Computed values

When a surface Hf atom (bonded to 6 O, and to N of the adsorbate; 1.1 Å below the adsorbate-free surface's top heavy atom) beside reacted Sn(NMe2)4 (turned into C8H25N4Sn (with H from the slab, on Hf and O)) on hydroxylated monoclinic HfO2(001), with 7.6 bridging OH per nm² (coverage 0.95 per nm²) is calculated with HSE06 ΔSCF on r2SCAN+rVV10 geometries (remark: its lab check passed, but had no case like this; other products may be lower; less sure for a transition metal in a compound), the Hf 4f7/2 core-level shift with respect to the substrate line is 0.09 eV.